{"compound": "GeSi5", "space_group": "P3m1", "system": "biaxially strained by -2% in the (0001) plane", "method": "Tersoff (force field)", "volume [Å³/atom]": 20}
{"compound": "Zn2SSe", "space_group": "P3m1", "system": "biaxially strained by +1% in the (11-20) plane", "method": "r2SCAN meta-GGA", "volume [Å³/atom]": 21}
{"compound": "LaInS3", "space_group": "P3m1", "method": "DFT (PBE)", "electron effective mass [m_e]": 0.29}
{"compound": "Ti2AlO4", "space_group": "Fd-3m", "system": "9 GPa", "method": "DFT (PBEsol)", "density of states within about 0.4 eV of the Fermi level [states/eV per atom]": 0.462}